Within GGA-PBEsol, Ba/W co-substituted Pca2₁ HfO2 (Ba on 6.25% of cation sites, W on 6.25% of cation sites) (stress-free, one quasi-random Hf28Ba2W2O64 cell, single domain, axis 1 the long one and 3 along the polarization as counted from fluorite) (remark: not checked against measurements) is found to have a stiffness tensor element c11 of 290 GPa, a stiffness tensor element c22 of 346 GPa, a stiffness tensor element c33 of 337 GPa, a stiffness tensor element c23 of 127 GPa, a stiffness tensor element c13 of 95 GPa and a stiffness tensor element c12 of 122 GPa.
Within HSE, Hf0.5Zr0.5O2 (polar orthorhombic, No. 29) doped with Sc on 3.12% of cation sites and F on 1.56% of anion sites (stress-free, one quasi-random Zr16Hf15ScO63F cell, single domain, axis 1 the long one and 3 along the polarization as counted from fluorite) (remark: not checked against measurements) is found to have a stiffness tensor element c11 of 365 GPa, a stiffness tensor element c22 of 409 GPa, a stiffness tensor element c33 of 403 GPa, a stiffness tensor element c23 of 131 GPa, a stiffness tensor element c13 of 103 GPa and a stiffness tensor element c12 of 139 GPa.